Computed values

compound, space group, method, result
CaAg4Sb2, R-3m, hybrid DFT (HSE06), bulk modulus B_0 55 GPa
Rb2SCl4IBr, I4mm, DFT (r2SCAN), E_form -1.10 eV per atom